Task: estimate the DFT-PBEsol result for NaRbTe [F-43m].
Answer: bulk modulus B 15 GPa

Task: estimate the DFT-PBEsol result for LaIrAsO [P4/nmm].
Answer: bulk modulus B 114 GPa

Task: estimate the DFT-PBEsol result for TaPd5 [#12].
Answer: bulk modulus B 222 GPa

Task: estimate the MACE-MPA-0 (machine-learned potential) result for Al2B3As3Sb2 [#44] (remark: doubtful: it relaxed to a cell whose proportions differ from the given one's by over 8%).
Answer: bulk modulus B 86 GPa

Task: estimate the PET-OMat-S (machine-learned potential) result for TaMo5Pt2 [#115].
Answer: bulk modulus B 240 GPa

Task: estimate the DFT-HSE06 result for PtNi3Al4 [#65].
Answer: bulk modulus B 177 GPa

Task: estimate the MACE-MPA-0+D3(BJ) (machine-learned potential) result for ScInWO6 [P-31c].
Answer: bulk modulus B 156 GPa

Q: What does DFT-PBEsol give for Rb4IrO4 [#12]?
A: The bulk modulus B is 29 GPa.

Task: estimate the PET-OMat-S (machine-learned potential) result for PdNiGa [#129].
Answer: bulk modulus B 149 GPa

Q: What does PET-OMAD-S (machine-learned potential) give for Al2B3N5 [#44]?
A: The bulk modulus B is 279 GPa.

Q: What does PET-OMAD-S (machine-learned potential) give for Mo6PtCu [#200]?
A: The bulk modulus B is 250 GPa.

Task: estimate the DFT-HSE06 result for MoIr2Zn [#123].
Answer: bulk modulus B 267 GPa